DFT results

Task: estimate the r2SCAN+rVV10 result for MoN [P6_3/mmc].
Answer: electronic density of states near the Fermi level (within about 0.2 eV) 0.350 states/eV per atom

Q: What does r2SCAN give for Tl3In3LuMg [P-4m2] (ε_biax = +0.5% in the (001) plane)?
A: The electronic density of states near the Fermi level (within about 0.2 eV) is 0.490 states/eV per atom.

Task: estimate the PBE result for rock-salt ScS [Fm-3m].
Answer: electronic density of states near the Fermi level (within about 0.2 eV) 0.541 states/eV per atom and average band velocity magnitude at EF 7.150 10⁵ m/s

Q: What does SCAN give for Pb2Ge2S3Se3 [C2/m]?
A: The electronic density of states near the Fermi level (within about 0.2 eV) is 0.372 states/eV per atom.